According to PBEsol ΔSCF on r²SCAN+rVV10 geometries, a C atom (in a molecule with no bond to the surface; bonded to 3 H and C; one of 3 alike) of intact adsorbed dicobalt hexacarbonyl tert-butylacetylene on a-SiO₂ (4.1 Si-CH₃/nm²) (areal coverage of 0.69 per square nanometer) (remark: its lab check passed, but had no case like this; one small patch, and a learned potential made the glass) has a BE(C 1s) relative to E_vac of the surface prior to adsorption (single-line experimental calibration) of 289.39 eV.